| compound | space group | case | method | strain energy [meV/atom] | average in-plane stress (tensile positive) [GPa] |
|---|---|---|---|---|---|
| Co7 Ge7 Pt1 Si1 | Cm, monoclinic | -3% biaxial strain parallel to (010) | PBEsol | 12.32 | -4.263 |